Computed values

| crystal | space group | functional | avg. NN distance at the Cu site (6 neighbors) [Å] |
|---|---|---|---|
| monoclinic Mg₅CuO₆ | P2/m | GGA-PBE | 2.166 |
| monoclinic Cu₂CeYSe₄ | C2/m | GGA-PBEsol | 2.745 |